We ran PBEsol+D3(BJ) on a sheet of ordered Sn0.5Ge0.5S0.75Se1.25 (space group Pm) (3 ML) and found that its computed energy band gap is 0.32 eV.
When the (0 1 0) Zn3AgRh2 surface (space group Cmmm) (film thickness 6.3 Å) is calculated with vdW-DF3-opt1, the computed energy band gap is 0.00 eV.